Simulation summary

ordered Ta2NbMo0.5W0.5Co2 in Amm2, no. 38 | AM05 (remark: doubtful: it includes the strain energy of another functional's geometry) | mixing enthalpy with respect to Fmm2 Ta2NbMoCo2 and Fmm2 Ta2NbWCo2 -0.307 meV/atom